Simulation summary

BEEF-vdW on rev-vdW-DF2 geometries gives an ordered monolayer of the amine C12H27N (R-NH2 → RNH2*, R = dodecyl) on clean β-Ga2O3 (010) surface (4.37 molecules/nm², 3 per cell) (remark: this kind of calculation missed its lab check; such changes were mostly too negative; includes a rearrangement of the surface) a coating-induced vacuum level shift without band bending of -2.52 eV.

rev-vdW-DF2 predicts that the reaction Ru(CH2CHCHCH2)(PhEt)* → Ru(CH2CHCHCH2)* + PhEt* on Ru(10-15) precovered with 5.9 CO per nm² (1.69 nm² cell, PhEt: ethylbenzene) (remark: the saddle is mainly another motion than the bond's breaking) has a length of the breaking Ru-C bond in the transition state of 2.29 Å, a rigid-slab imaginary frequency at the first-order saddle point, given as a positive number of 74 cm⁻¹, a transition-state net Bader charge of the adsorbate of -0.06 e and a zero-point energy contribution to the forward activation barrier of 0.07 eV.

rev-vdW-DF2//r2SCAN+rVV10 gives the reaction SiH2Cl* → SiH2* + Cl* (further dissociation; following SiH2Cl2 → SiH2Cl* + Cl*; the grafted Si is bonded to one Pt of the surface) on pristine Pt(111) surface (1.07 nm² slab cell) (remark: not checked against measurements; its electronic state is in doubt) a forward activation energy of 0.42 eV and an E_a,rev of 0.29 eV.

ωB97X-D3(BJ) gives the reactant complex of the gas-phase ligand exchange NbH3Cl2 + AlH3 → NbH4Cl + AlH2Cl (singlet) an entropy minus the summed entropies of the isolated reactants, all at 1 bar and 298 K of -150.0 J/(mol K), a bond length d_Nb–Al of the additional bond between the two reacting species of 2.79 Å, a bond order (Mayer) of the additional Nb···Al bonding interaction between the reactants of 0.52, a bond length d_H–Al of the additional bond between the two reacting species of 1.71 Å, a bond order (Mayer) of the additional H···Al bonding interaction between the reactants of 0.43 and a Hirshfeld charge of the first reactant fragment of 0.06 e.

rev-vdW-DF2//r2SCAN+rVV10 predicts that the etch step (*O)2SiF2 + HF(g) + NH3(g) → (*O)SiF3 + *OH + NH3(g) (HF breaking the Si-O back bond, with NH3 as the proton's relay) on amorphous SiO2 (4.1 OH/nm²) (initial bond lengths at one Si site: Si–F 1.58 and 1.58 Å, Si–O 1.59 and 1.61 Å, cell area 1.45 nm²) (remark: not checked against measurements; a better way to the gas may need less; one patch of a glass that a learned potential made; one site of one small amorphous model; the product is barely a minimum; the reference surface relaxed to a lower form; the surface is metastable, as it has a lower form) has a desorption energy of the gaseous reaction product of 0.81 eV.

HSE06 hybrid DFT predicts that I on Se's site in Ge4SeS3 (P-1) (an ordered alloy) (remark: this method missed its lab check) has a most positive stable charge of 1 e and a lowest thermodynamically stable charge state of -1 e.

optB88-vdW on rev-vdW-DF2 geometries gives an ordered monolayer of C6H6O (R-OH → RO* + ½ H2, R = phenyl) on bare Al(111) substrate (4.15 molecules/nm², 2 per cell) (remark: not checked against measurements; noisy by about 0.05 eV) a bare-substrate work function of 4.21 eV.

BEEF-vdW on rev-vdW-DF2 geometries gives an ordered monolayer of the alcohol C12H26O (R-OH → RO* + H*, R = dodecyl, H* on a surface anion) on bare (10-10) surface of AlN (2.59 molecules/nm², 2 per cell) (remark: this kind of calculation missed its lab check; such changes were mostly too negative) a coating-induced vacuum level shift without band bending of -0.16 eV.

harmonic transition-state theory on RPBE//rev-vdW-DF2 gives the reaction I2* → 2 I* on Co/Si-terminated CoSi2(110) (remark: no saddle, as the path falls straight to the products; a reactant or product has no intact minimum) a base-10 logarithm of the per-site reverse rate constant in s⁻¹ at 300 °C and unit coverages of -0.3.

transition-state theory with Eckart tunneling on ωB97M-V//ωB97X-D3(BJ) gives the gas-phase silylation ScCp2Cl + SiH4 → Sc(SiH3)CpCl + CpH (remark: not checked against measurements) a base-10 logarithm of the high-pressure-limit probability of reaction per collision at 100 °C of -28.2, a base-10 logarithm of the high-pressure-limit probability of reaction per collision at 200 °C of -21.9, a base-10 logarithm of the high-pressure-limit probability of reaction per collision at 300 °C of -18.4 and a base-10 logarithm of the high-pressure-limit probability of reaction per collision at 400 °C of -16.2.

binary-encounter-Bethe (BEB) theory on G0W0 levels//ωB97X-D3(BJ) gives gaseous InCl3 (name: indium trichloride) (remark: this method missed its lab check) a maximum total electron-impact ionization cross section of 13.6 Å².

HSE06 hybrid DFT predicts that near-interface P_Si–H complex in SiO2/Si(001) model 3 (z = 3.4 Å into Si, with z = 0 at interface 1) (remark: one site in one model) has a total spin magnetisation in charge state +2 of 0.00 μ_B.

PBE0-D3(BJ) on r2SCAN+rVV10 geometries gives one Ar atom in non-crystalline InGaZnO4 (most stable location in one simulation box, center-to-nearest-atom distance in undisturbed glass: 2.1 Å, shortest contact: Ar···O 2.70 Å) (remark: not checked against measurements; a learned potential made the glass; bonds of the glass change) a solution energy (relative to the free gas, negative if bound) of 1.70 eV.

rev-vdW-DF2 predicts that an ordered monolayer of the amine C6H7N (R-NH2 → RNH2*, R = phenyl) on bare Ta(110) substrate (4.35 molecules/nm², 2 per cell) (remark: not checked against measurements; not every molecule is bonded to the surface; a ring has leant over, and binds through its carbons) has an average reaction energy per adsorbate (uncoated surface and gas as reference, negative = favourable) of -1.69 eV and an area-normalized reaction energy with respect to the uncoated substrate and the vapor (negative values favorable) of -7.3 eV/nm².

optB88-vdW//rev-vdW-DF2 gives the reaction Ir(EtCp)(CO)2* + O* → Ir(EtCp)(CO)* + CO2* on Ir(111) precovered with 7.4 O per nm² (simulation cell of 1.61 nm² in the surface plane) (remark: the same calculation in rev-vdW-DF2 missed its lab check on clean surfaces' barriers; the clean surface's cell may differ in width; the clean surface's value is doubtful; it binds differently on the clean surface) a transition-state energy relative to that on the clean surface, both referenced to the gas phase of 3.51 eV.

transition-state theory on r2SCAN+rVV10 predicts that the reaction P-O + HCl → P-Cl + H-O of one molecule with one P-O bond in Si28B6P4O75 model of BPSG with three B and two P for every 14 Si (P–O scission at a site chosen as representative, 1.56 Å bond, target P bound to 4 O, leaving-group O shared by 1 P and 1 Si with a bridging angle of 138°) (remark: not checked against measurements; the glass is a bond-switching model; rough, as the saddle's unstable mode wasn't resolved; no tunnelling or back reaction) has a log10 of the pre-exponential factor in s⁻¹ at 25 °C, including the zero-point contribution of 11.4, a log10 of the pre-exponential factor in s⁻¹ at 400 °C, including the zero-point contribution of 11.6 and a log10 of the pre-exponential factor in s⁻¹ at 900 °C, including the zero-point contribution of 11.6.

HSE06 on r2SCAN+rVV10 geometries predicts that the 180-degree domain wall lying in (100) in ferroelectric Pca21 ZrO2 (-3% a-axis and 0% b-axis strain transverse to the polar axis, tetragonal pattern maintained, polar layers in registry) (remark: not checked against measurements) has a calculated bandgap energy (of a single domain, on the supercell's k-mesh) of 5.56 eV, a calculated bandgap energy (with the walls, on the supercell's k-mesh) of 5.37 eV, a VBM shift relative to a single domain of 0.05 eV and a CBM relative to the single-domain CBM of -0.14 eV.

rev-vdW-DF2 predicts that an ordered monolayer of the thiol C11H22S (R-SH → RS* + ½ H2, R = undec-10-enyl) on bare Cu(100) substrate (5.26 molecules/nm², 2 per cell) (remark: without the metal adatoms that real thiolates bind) has a total number of gauche linkages in the tails of 0 per cell, an average number of bonds to the surface of 4 per molecule and an average length of the bonds between the molecule's sulfur and surface copper of 2.38 Å.

PBE0-D3(BJ)//ωB97X-D3(BJ) (ωB97X-V for some structures) predicts that an intermediate of the gas-phase ligand exchange WO(CH3)3F + Al(CH3)3 → WO(CH3)4 + Al(CH3)2F (singlet, with both the old and the new bonds) (remark: not checked against measurements) has a H − H(separated reactants) at 298 K of -77.4 kJ mol⁻¹.

r2SCAN molecular dynamics gives the recoil ejection of HfBr from the surface of amorphous HfO2 with 6.7 OH per nm², then with OH replaced by Br at 1.7 per nm² (16.45 eV kick of the HfBr group as a whole away from the surface along its normal, attached through 5 Hf-O bonds, Hf 2.58 Å below the topmost atom, 1.19 nm² cell at 0 K, one trajectory, fragment = kicked atoms with any co-departing ligands, minus dropped ones) (remark: may be off, as the trajectory didn't conserve energy well; a learned potential made the glass) a restoring (binding) force on the ejecting fragment at 14.8 fs of 5.67 eV/Å, a restoring (binding) force on the ejecting fragment at 31.3 fs of 7.36 eV/Å, a restoring (binding) force on the ejecting fragment at 50.8 fs of 6.81 eV/Å, a restoring (binding) force on the ejecting fragment at 73.3 fs of 3.58 eV/Å, a restoring (binding) force on the ejecting fragment at 101.78 fs of 1.39 eV/Å and a restoring (binding) force on the ejecting fragment at 133.28 fs of 2.00 eV/Å.

LC-ωPBE-D3(BJ)/SMD//B3LYP-D4 with no outer waters gives the aqueous complexation reaction [Ga(NH2OH)2(H2O)4]3+ + NH2OH = [Ga(NH2OH)3(H2O)3]3+ + H2O (ligand, in any protonation state: hydroxylamine) (remark: the same calculation in ωB97M-V/SMD missed its lab check; the method's mean absolute error on like measurements is 10.4 log units) a log stability constant (log₁₀ K) at 25 °C of 5.4.

LAK with a full core hole on r2SCAN geometries predicts that an O atom (neighbours Zn at 1.98 Å (which has 4 O), In at 2.03 Å (6 O), In at 2.06 Å (5 O)) in amorphous In-Ga-Zn oxide (In:Ga:Zn = 5:1:6) (defect-free, quenched sample 5, 1 eV broadening, energy scale calibrated to ZnO's measured peak) (remark: such values missed their lab check; a learned potential made the glass) has an E_onset (O K-edge, σ = 0.25 Mb) of 530.74 eV, an absorption-weighted mean photon energy ⟨E⟩ at the O K edge from 528 to 548 eV of 538.58 eV, an O K-edge XAS peak position (1st of 4 peaks) of 533.4 eV, a position of the 2nd of 4 oxygen K-edge absorption peaks of 536.5 eV, an O K-edge XAS peak energy E_peak (3rd of 4) of 538.5 eV and a 4th peak energy in O K-XANES (of 4 peaks) of 547.5 eV.

rev-vdW-DF2 predicts that Ni in place of one Ti atom 0.2 Å below the TiN(100) surface (remark: this method missed its lab check on pure metals; run without spin, though it may be magnetic) has a Ni-for-Ti replacement energy (reference states: ferromagnetic solid for Ni, elemental solid for Ti) of 4.23 eV and an impurity segregation energy, E(this site) − E(same site type 4.2 Å deep) of -0.30 eV.

RPBE on r2SCAN geometries gives one impact of a neutral 5 eV O atom on bare (0001) surface of β-Si3N4 in a reconstructed form (incident along the normal, aimed at a point 0.1 Å from the highest Si atom, on a line that passes 0.10 Å from Si 0.6 Å below the top and 1.66 Å from N at the top, slab at 0 K, at the moment of the greatest force on the projectile) (remark: not checked against measurements; one trajectory, not a mean) a relative potential energy (reference: substrate at rest, projectile far from the surface) of 3.75 eV.